Q: What does DFT-r2SCAN give for Ta (space group Im-3m) (tensile axis ∥ [111], all other σij = 0)?
A: The ε_trans along [1-10] at ε_axial = +1% is -0.3 %, the ε_trans along [1-10] at ε_axial = +2.5% is -0.8 %, the ε_trans along [1-10] at ε_axial = +5% is -1.6 %, the ε_trans along [1-10] at ε_axial = +7.5% is -2.4 % and the ε_trans along [1-10] at ε_axial = +8.8% is -2.9 %.

Task: estimate the DFT-r2SCAN result for nickel silicide (NiSi) (space group Pnma) (structure type MnP, lattice parameters b < a < c, [101] tensile test under uniaxial stress conditions) (remark: past the peak, where the crystal may have given way).
Answer: transverse strain perpendicular to the loading direction and to [010] at 4.1% tensile strain 1.9 %

Q: What does DFT-r2SCAN give for Al (space group Fm-3m) (in compression along [110], other stresses relaxed)?
A: The transverse strain along [001] at 0.8% compressive strain is 0.3 %, the transverse strain along [001] at 2% compressive strain is 0.8 %, the transverse strain along [001] at 4% compressive strain is 1.5 %, the transverse strain along [001] at 6% compressive strain is 2.2 %, the transverse strain along [001] at 8% compressive strain is 3.0 % and the transverse strain along [001] at 10% compressive strain is 3.8 %.

Q: What does DFT-r2SCAN give for BAs (space group F-43m) (tensile axis ∥ [110], all other σij = 0)?
A: The ε_trans along [001] at ε_axial = +1% is -0.2 %, the ε_trans along [001] at ε_axial = +2.5% is -0.6 %, the ε_trans along [001] at ε_axial = +5% is -1.1 %, the ε_trans along [001] at ε_axial = +7.5% is -1.7 %, the ε_trans along [001] at ε_axial = +10% is -2.3 % and the ε_trans along [001] at ε_axial = +12.5% is -3.0 %.

Task: estimate the DFT-r2SCAN result for TiSi2 (space group Fddd) (C54 structure, axes b < a < c, in compression along [010], other stresses relaxed) (remark: past the first instability in r2SCAN).
Answer: transverse strain along [100] at 14% compressive strain 3.6 %, transverse strain along [100] at 14.6% compressive strain 4.2 %, transverse strain along [100] at 15.3% compressive strain 4.8 %, transverse strain along [100] at 15.6% compressive strain 5.2 % and transverse strain along [100] at 16% compressive strain 5.7 %

Task: estimate the DFT-r2SCAN result for molybdenum silicide (MoSi2) (space group I4/mmm) (C11b-type, [001] tensile test with a constant 2 GPa hydrostatic tensile preload, lateral and shear stresses relaxed, stress and strain zeroed at the preload) (remark: past the first instability in r2SCAN).
Answer: transverse strain perpendicular to the loading direction and to [100] at 10% tensile strain -1.5 %, transverse strain perpendicular to the loading direction and to [100] at 12.5% tensile strain -1.8 %, transverse strain perpendicular to the loading direction and to [100] at 15% tensile strain -2.1 %, transverse strain perpendicular to the loading direction and to [100] at 17.5% tensile strain -2.4 %, transverse strain perpendicular to the loading direction and to [100] at 20% tensile strain -2.6 % and transverse strain perpendicular to the loading direction and to [100] at 22.5% tensile strain -2.7 %

Task: estimate the DFT-r2SCAN result for an ordered alloy formed by replacing 1 out of every 16 Si atoms with Zn in Si (space group Fd-3m) (neutral Si15Zn supercell, space group F-43m, uniaxial tension along [111], all other stress components relaxed).
Answer: transverse strain perpendicular to the loading direction and to [1-10] at 1% tensile strain -0.2 %, transverse strain perpendicular to the loading direction and to [1-10] at 2.5% tensile strain -0.7 %, transverse strain perpendicular to the loading direction and to [1-10] at 5% tensile strain -1.3 %, transverse strain perpendicular to the loading direction and to [1-10] at 7.5% tensile strain -1.8 %, transverse strain perpendicular to the loading direction and to [1-10] at 10% tensile strain -2.2 % and transverse strain perpendicular to the loading direction and to [1-10] at 12.5% tensile strain -2.4 %

Q: What does DFT-r2SCAN give for Ge (space group Fd-3m) ([111] tensile test at a constant confining pressure of 8 GPa, other stresses relaxed, stress and strain measured from the hydrostatically compressed state)?
A: The ε_trans along [1-10] at ε_axial = +15% is -2.3 %, the ε_trans along [1-10] at ε_axial = +17.5% is -2.9 %, the ε_trans along [1-10] at ε_axial = +20% is -3.4 %, the ε_trans along [1-10] at ε_axial = +22.5% is -3.9 % and the ε_trans along [1-10] at ε_axial = +25% is -4.7 %.

Task: estimate the DFT-r2SCAN result for lithium niobium oxide (LiNbO3) (space group R3c) (LiNbO3 structure, under uniaxial tensile stress along [0001]) (remark: past the first instability in r2SCAN).
Answer: transverse strain perpendicular to the loading direction and to [2-1-10] at 12.5% tensile strain -2.3 %, transverse strain perpendicular to the loading direction and to [2-1-10] at 15% tensile strain -2.5 %, transverse strain perpendicular to the loading direction and to [2-1-10] at 17.5% tensile strain -2.7 %, transverse strain perpendicular to the loading direction and to [2-1-10] at 20% tensile strain -2.7 %, transverse strain perpendicular to the loading direction and to [2-1-10] at 22.5% tensile strain -2.6 % and transverse strain perpendicular to the loading direction and to [2-1-10] at 25% tensile strain -2.4 %

Task: estimate the DFT-r2SCAN result for CoSi2 (space group Fm-3m) (fluorite-type structure, in compression along [111], other stresses relaxed) (remark: past the first instability in r2SCAN).
Answer: transverse strain along [1-10] at 8% compressive strain 2.3 %, transverse strain along [1-10] at 10% compressive strain 2.8 %, transverse strain along [1-10] at 12% compressive strain 3.5 %, transverse strain along [1-10] at 14% compressive strain 4.0 %, transverse strain along [1-10] at 16% compressive strain 4.6 % and transverse strain along [1-10] at 18% compressive strain 5.4 %

Q: What does DFT-r2SCAN give for an ordered alloy formed by replacing 1 out of every 8 Ga atoms with Al in gallium arsenide (GaAs) (space group F-43m) (neutral Ga7AlAs8 supercell, space group F-43m, uniaxial tension along [111], all other stress components relaxed)?
A: The ε_trans along [1-10] at ε_axial = +15% is -1.4 % and the ε_trans along [1-10] at ε_axial = +17.5% is -1.4 %.

Q: What does DFT-r2SCAN give for the Au-Al compound AuAl2 (space group Fm-3m) (CaF2-type, under uniaxial tensile stress along [111])?
A: The transverse strain perpendicular to the loading direction and to [1-10] at 15% tensile strain is -3.9 %, the transverse strain perpendicular to the loading direction and to [1-10] at 17.5% tensile strain is -4.5 %, the transverse strain perpendicular to the loading direction and to [1-10] at 20% tensile strain is -4.9 %, the transverse strain perpendicular to the loading direction and to [1-10] at 22.5% tensile strain is -5.2 %, the transverse strain perpendicular to the loading direction and to [1-10] at 25% tensile strain is -5.6 % and the transverse strain perpendicular to the loading direction and to [1-10] at 27.5% tensile strain is -6.1 %.

Q: What does DFT-r2SCAN give for an ordered alloy formed by replacing 1 out of every 6 Al atoms with B in aluminum nitride (AlN) (space group P6_3mc) (hexagonal wurtzite, P31m-symmetric Al5BN6 cell with no net charge, stretched along [0001], free of lateral and shear stress)?
A: The transverse strain perpendicular to the loading direction and to [2-1-10] at 8.8% tensile strain is -1.2 %.

Task: estimate the DFT-r2SCAN result for SiO2 (space group P3_121) (α-quartz structure, uniaxial tension along [2-1-10], all other stress components relaxed).
Answer: ε_trans along [01-10] at ε_axial = +15% -0.6 %, ε_trans along [01-10] at ε_axial = +17.5% -0.7 %, ε_trans along [01-10] at ε_axial = +20% -0.7 %, ε_trans along [01-10] at ε_axial = +22.5% -0.7 %, ε_trans along [01-10] at ε_axial = +25% -0.8 % and ε_trans along [01-10] at ε_axial = +27.5% -0.8 %

Task: estimate the DFT-r2SCAN result for C (space group Fd-3m) ([100] tensile test at a constant confining pressure of 8 GPa, other stresses relaxed, stress and strain measured from the hydrostatically compressed state).
Answer: transverse strain perpendicular to the loading direction and to [010] at 30% tensile strain 0.9 %, transverse strain perpendicular to the loading direction and to [010] at 32.5% tensile strain 1.3 %, transverse strain perpendicular to the loading direction and to [010] at 35% tensile strain 1.7 %, transverse strain perpendicular to the loading direction and to [010] at 37.5% tensile strain 2.2 %, transverse strain perpendicular to the loading direction and to [010] at 40% tensile strain 2.6 % and transverse strain perpendicular to the loading direction and to [010] at 42.5% tensile strain 2.9 %

Q: What does DFT-r2SCAN give for zinc oxide (ZnO) (space group P6_3mc) (wurtzite phase, under uniaxial tensile stress in the [0001] direction)?
A: The transverse strain perpendicular to the loading direction and to [2-1-10] at 15% tensile strain is -3.8 %, the transverse strain perpendicular to the loading direction and to [2-1-10] at 16.6% tensile strain is -3.7 %, the transverse strain perpendicular to the loading direction and to [2-1-10] at 17.5% tensile strain is -3.4 %, the transverse strain perpendicular to the loading direction and to [2-1-10] at 18.1% tensile strain is -3.3 %, the transverse strain perpendicular to the loading direction and to [2-1-10] at 18.8% tensile strain is -2.6 % and the transverse strain perpendicular to the loading direction and to [2-1-10] at 20% tensile strain is 0.9 %.

Q: What does DFT-r2SCAN give for gallium nitride (GaN) (space group P6_3mc) (wurtzite phase, under uniaxial tensile stress in the [2-1-13] direction)?
A: The transverse strain perpendicular to the loading direction and to [01-10] at 1% tensile strain is -0.3 %, the transverse strain perpendicular to the loading direction and to [01-10] at 2.5% tensile strain is -0.9 %, the transverse strain perpendicular to the loading direction and to [01-10] at 5% tensile strain is -1.7 %, the transverse strain perpendicular to the loading direction and to [01-10] at 7.5% tensile strain is -2.6 %, the transverse strain perpendicular to the loading direction and to [01-10] at 10% tensile strain is -3.5 % and the transverse strain perpendicular to the loading direction and to [01-10] at 12.5% tensile strain is -4.4 %.

Q: What does DFT-r2SCAN give for SiC (space group P63mc) (4H polytype, in tension along [2-1-10], other stresses relaxed)?
A: The transverse strain perpendicular to the loading direction and to [0001] at 1% tensile strain is -0.2 %, the transverse strain perpendicular to the loading direction and to [0001] at 2.5% tensile strain is -0.5 %, the transverse strain perpendicular to the loading direction and to [0001] at 5% tensile strain is -1.0 %, the transverse strain perpendicular to the loading direction and to [0001] at 7.5% tensile strain is -1.5 %, the transverse strain perpendicular to the loading direction and to [0001] at 10% tensile strain is -2.1 % and the transverse strain perpendicular to the loading direction and to [0001] at 12.5% tensile strain is -2.6 %.

Task: estimate the DFT-r2SCAN result for the Pt-Al compound PtAl2 (space group Fm-3m) (CaF2-type, under uniaxial tensile stress along [100]) (remark: past the first instability in r2SCAN).
Answer: transverse strain perpendicular to the loading direction and to [010] at 25% tensile strain -8.3 %, transverse strain perpendicular to the loading direction and to [010] at 27.5% tensile strain -8.8 %, transverse strain perpendicular to the loading direction and to [010] at 30% tensile strain -9.4 %, transverse strain perpendicular to the loading direction and to [010] at 32.5% tensile strain -9.8 %, transverse strain perpendicular to the loading direction and to [010] at 35% tensile strain -10.1 % and transverse strain perpendicular to the loading direction and to [010] at 37.5% tensile strain -10.5 %

Task: estimate the DFT-r2SCAN result for Cu (space group Fm-3m) (uniaxial tension along [100] superimposed on a constant hydrostatic tensile stress of 2 GPa, other stress components relaxed, stress and strain relative to the hydrostatic state) (remark: past the first instability in r2SCAN).
Answer: transverse strain perpendicular to the loading direction and to [010] at 25.6% tensile strain -5.5 %, transverse strain perpendicular to the loading direction and to [010] at 26.2% tensile strain -5.6 %, transverse strain perpendicular to the loading direction and to [010] at 27.5% tensile strain -5.6 %, transverse strain perpendicular to the loading direction and to [010] at 30% tensile strain -5.8 %, transverse strain perpendicular to the loading direction and to [010] at 32.5% tensile strain -6.0 % and transverse strain perpendicular to the loading direction and to [010] at 35% tensile strain -6.1 %

Task: estimate the DFT-r2SCAN result for Ru (space group Fm-3m) (tensile axis ∥ [100], all other σij = 0) (remark: past the first instability in r2SCAN).
Answer: transverse strain perpendicular to the loading direction and to [010] at 22.5% tensile strain -4.9 %, transverse strain perpendicular to the loading direction and to [010] at 25% tensile strain -5.4 %, transverse strain perpendicular to the loading direction and to [010] at 27.5% tensile strain -5.8 % and transverse strain perpendicular to the loading direction and to [010] at 30% tensile strain -6.3 %

Task: estimate the DFT-r2SCAN result for NiAl (space group Pm-3m) (in tension along [110], other stresses relaxed) (remark: past the first instability in r2SCAN).
Answer: ε_trans along [001] at ε_axial = +25% -7.8 % and ε_trans along [001] at ε_axial = +27.5% -8.1 %

Q: What does DFT-r2SCAN give for the Ru-Al compound RuAl (space group Pm-3m) ([111] tensile test at a constant confining pressure of 4 GPa, other stresses relaxed, stress and strain measured from the hydrostatically compressed state) (remark: run without spin, though a magnetic state lies lower at the highest stress; past the first instability in r2SCAN)?
A: The ε_trans along [1-10] at ε_axial = +30% is -7.3 %.

Q: What does DFT-r2SCAN give for indium phosphide (InP) (space group F-43m) ([111] tensile test at a constant confining pressure of 4 GPa, other stresses relaxed, stress and strain measured from the hydrostatically compressed state)?
A: The transverse strain perpendicular to the loading direction and to [1-10] at 15% tensile strain is -2.9 %.

Task: estimate the DFT-r2SCAN result for hafnium oxide (HfO2) (space group P2_1/c) (baddeleyite-type, a < b < c setting, β = 100°, [010] compression with zero transverse and shear stresses).
Answer: transverse strain perpendicular to the loading direction and to [100] at 0.8% compressive strain 0.4 %, transverse strain perpendicular to the loading direction and to [100] at 2% compressive strain 1.0 %, transverse strain perpendicular to the loading direction and to [100] at 4% compressive strain 1.7 %, transverse strain perpendicular to the loading direction and to [100] at 6% compressive strain 2.3 %, transverse strain perpendicular to the loading direction and to [100] at 8% compressive strain 2.9 % and transverse strain perpendicular to the loading direction and to [100] at 9% compressive strain 3.4 %

Q: What does DFT-r2SCAN give for ruthenium silicide (RuSi) (space group Pm-3m) (tensile axis ∥ [110], all other σij = 0)?
A: The ε_trans along [001] at ε_axial = +1% is -0.1 %, the ε_trans along [001] at ε_axial = +2.5% is -0.2 % and the ε_trans along [001] at ε_axial = +5% is -0.4 %.

Task: estimate the DFT-r2SCAN result for Si3N4 (space group P63/m) (β-Si3N4-type structure, in compression along [2-1-10], other stresses relaxed).
Answer: transverse strain perpendicular to the loading direction and to [0001] at 12% compressive strain 4.7 %, transverse strain perpendicular to the loading direction and to [0001] at 14% compressive strain 5.4 % and transverse strain perpendicular to the loading direction and to [0001] at 14.2% compressive strain 5.5 %

Q: What does DFT-r2SCAN give for Nb (space group Im-3m) (tensile axis ∥ [100], all other σij = 0) (remark: past the first instability in r2SCAN)?
A: The ε_trans along [010] at ε_axial = +7.5% is -2.3 %, the ε_trans along [010] at ε_axial = +10% is -3.0 %, the ε_trans along [010] at ε_axial = +12.5% is -3.6 %, the ε_trans along [010] at ε_axial = +15% is -4.3 %, the ε_trans along [010] at ε_axial = +17.5% is -5.0 % and the ε_trans along [010] at ε_axial = +18.8% is -5.5 %.

Task: estimate the DFT-r2SCAN result for tungsten silicide (WSi2) (space group I4/mmm) (C11b phase, under uniaxial compressive stress along [100]) (remark: past the first instability in r2SCAN).
Answer: transverse strain perpendicular to the loading direction and to [010] at 12% compressive strain 2.5 %, transverse strain perpendicular to the loading direction and to [010] at 14% compressive strain 3.3 % and transverse strain perpendicular to the loading direction and to [010] at 14.5% compressive strain 3.5 %

Task: estimate the DFT-r2SCAN result for Rh (space group Fm-3m) ([111] tensile test at a constant confining pressure of 8 GPa, other stresses relaxed, stress and strain measured from the hydrostatically compressed state) (remark: run without spin, though a magnetic state lies lower at the highest stress; past the first instability in r2SCAN).
Answer: transverse strain perpendicular to the loading direction and to [1-10] at 25% tensile strain -3.4 % and transverse strain perpendicular to the loading direction and to [1-10] at 27.5% tensile strain -3.7 %

Q: What does DFT-r2SCAN give for strontium titanium oxide (SrTiO3) (space group Pm-3m) (cubic perovskite structure, in tension along [110], other stresses relaxed) (remark: in r2SCAN the structure is unstable, or nearly so, even before it's strained; run without spin, though a magnetic state lies lower at the highest stress)?
A: The transverse strain perpendicular to the loading direction and to [001] at 15% tensile strain is -1.9 %, the transverse strain perpendicular to the loading direction and to [001] at 17.5% tensile strain is -2.0 %, the transverse strain perpendicular to the loading direction and to [001] at 20% tensile strain is -2.0 %, the transverse strain perpendicular to the loading direction and to [001] at 22.5% tensile strain is -1.9 %, the transverse strain perpendicular to the loading direction and to [001] at 25% tensile strain is -1.8 % and the transverse strain perpendicular to the loading direction and to [001] at 27.5% tensile strain is -1.7 %.

Task: estimate the DFT-r2SCAN result for LiTaO3 (space group R3c) (LiNbO3-type structure, in tension along [10-1-1], other stresses relaxed).
Answer: transverse strain perpendicular to the loading direction and to [-12-10] at 10% tensile strain -1.9 % and transverse strain perpendicular to the loading direction and to [-12-10] at 12.5% tensile strain -2.1 %